{"formula": "ordered W0.5Mo0.5Te2", "sg": "P21/m", "case": "neutral missing Te atom (V_Te) (site 2 of 4), relative to the pure elements, supercell of 24 atoms", "xc": "PET-OMAD-S (machine-learned potential)", "remark": "doubtful: it includes the strain energy of another functional's geometry", "formation energy E_f [eV]": 2.1}